Crystal & Symmetry & System & Functional & Result \\
\hline
Ba3Lu4O9 & R32 & Ba 3d5/2 core level & hybrid DFT (HSE06) & binding energy EB (E_VBM = 0) 773.73 eV \\
AlSiTe & R-3m, #166 & 2p core orbital of silicon, reference: silicon, in space group 227 & DFT (r2SCAN) & binding energy EB (E_VBM = 0) 98.96 eV; core-level shift 0.17 eV; initial-state core-level shift 0.17 eV; screening contribution to the core-level shift 0.00 eV \\